Within DFT-r2SCAN, tetragonal Sc₅SiSe₄(001) surface (I4/m, no. 87) (Sc₅SiSe₄ termination above Sc₅SiSe₄) is found to have a work function of 3.12 eV.

Within DFT-r2SCAN, orthorhombic CrMnZnS₄(011) surface (Imma, no. 74) (Cr termination above Zn) is found to have a work function of 3.44 eV.

Within DFT-r2SCAN, tetragonal CrV₅Si₂(001) surface (P4̄m2, no. 115) (half a layer of V termination above V₂Si) is found to have a work function of 3.82 eV.

The (011) surface of Y6Mg5Bi (Immm) (ending in Y over Mg, Y, Mg, Y and Mg) was studied in DFT-r2SCAN, where its work function equals 3.03 eV.

Within DFT-r2SCAN, hexagonal Rh₆MgAs₄(101̄0) surface (P6̄m2, no. 187) (half a layer of Mg termination above 2 Rh) is found to have a work function of 4.18 eV.

tetragonal Al₃Ru₄B₂(100) surface (P4/mmm, no. 123) (half a layer of Ru₂Al termination above Al) was studied in DFT-r2SCAN, where its work function equals 4.58 eV.

The (01-12) surface of Gd2CCl (R-3m) (ending in Gd over CCl) was studied in DFT-r2SCAN, where its work function equals 3.13 eV.

Within DFT-r2SCAN, hexagonal In₃PtPd₂Zr₃(112̄0) surface (P6̄2m, no. 189) (In termination above 2 Zr) is found to have a work function of 3.95 eV.

tetragonal Hg₂GeSiAs₄(101) surface (I4̄, no. 82) (As termination above Ge) was studied in r2SCAN+rVV10, where its work function equals 5.29 eV.

tetragonal InPd₂Sr₅(110) surface (I4/mcm, no. 140) (half a layer of Sr₄Pd₂ termination above Pd) was studied in DFT-r2SCAN, where its work function equals 2.34 eV.

Within DFT-r2SCAN, orthorhombic WNbB₃(131) surface (Cmcm, no. 63) (B termination above B and W) is found to have a work function of 4.51 eV.

orthorhombic Ru₂CeB₂(111) surface (Fddd, no. 70) (Ce termination above B) was studied in DFT-r2SCAN, where its work function equals 3.02 eV.